First-principles data

rev-vdW-DF2 predicts that a neutral Mo antisite on the Al site in Al₂MoTi₃ in P-3m1 (54-atom cell) has a density of states within about 0.4 eV of the Fermi level of 0.618 states/eV per atom.

OFR2 predicts that SnLa₆Mg in P4/mmm has a density of states within about 0.4 eV of the Fermi level of 1.315 states/eV per atom.